Q: What does PBEsol on r2SCAN geometries give for Ir at an Nb site in a-NbN (site-averaged) (remark: not checked against measurements; a learned potential made the glass; some hops don't start from their lowest state; sites were chosen for an easy hop of the host's atom)?
A: The binding energy to a neighboring Nb vacancy (positive = attractive) is -0.26 eV.